Zr4VIrGa2 (I4/mmm) | SevenNet-0 (machine-learned potential) | average volume per atom 18.6 Å^3/atom
InGaTe3 (C2) | r2SCAN | average volume per atom 35.0 Å^3/atom